Simulation summary

Compound	Symmetry	System	Functional	Remark	Result
Ge₇S₂Se₂Te₃	R-3m	-	MACE-MPA-0 (machine-learned potential)	-	softest optical mode frequency at q = 0 (negative if unstable) -101.7 cm⁻¹
SrTiN₂O₈	C2/c	(100)-plane biaxial strain: -3.6%	GGA-PBEsol	-	atomic volume 11.0 Å3/atom
YTiTaO₆	P-31c	-	vdW-DF-cx	-	formation enthalpy -3.50 eV per atom
NaTiPO₅	C2/c	in the NaZrPO₅ lattice	HSE	-	calculated bandgap 3.83 eV
Ag₂Al	Pmmn	(001)-plane biaxial strain: -1%	r²SCAN	-	density of states within about 0.2 eV of the Fermi energy 0.293 states/eV per atom; energy relative to the unstrained structure 1.474 meV per atom; avg. in-plane stress (+ = tension) -1.612 GPa
KPbGeO₃F	P-6m2	-	HSE	-	formation enthalpy -1.59 eV per atom
C₄H₆N₂Te₂Ge	Pmmn	-	r²SCAN	-	mean clamped-ion dielectric constant 3.083; mean long-wavelength refractive index 1.756
Ta₄Ir₅P₅	I-4	at a pressure of 2 GPa	HSE	-	calculated lowest direct bandgap 1.779 eV; hole conductivity effective mass (directional harmonic mean) 1.947 m0
CrSeBr	C2/m	-	r²SCAN	doubtful: it includes the strain energy of another functional's geometry	formation enthalpy -1.01 eV per atom
Ba₂UP₂O₁₀	C2/m	-	r²SCAN	doubtful	hole conductivity effective mass (directional harmonic mean) 3.070 m0
Ti2VPt	Ama2	-	DFT-LDA	doubtful: it includes the strain energy of another functional's geometry	formation enthalpy -0.62 eV per atom
Pb₄HgS₅	I4/mmm	-	PET-MAD-S 1.6 (machine-learned potential)	-	atomic volume 26.1 Å3/atom
W₅Mo₇	P2/m	(001)-plane biaxial strain: -1%	GGA-PBEsol	doubtful	n at 589 nm 3.969
Ga₂BN₃	Imm2	at a pressure of 7.5 GPa	evGW@r²SCAN	-	calculated bandgap 4.42 eV
Zr₂Pt₆B	Fm-3m	-	AM05	-	formation enthalpy -0.75 eV per atom
Hf2Te	C2/m	+3% biaxial strain in the (001) plane, other dimensions held	HSEsol	-	calculated bandgap 0.00 eV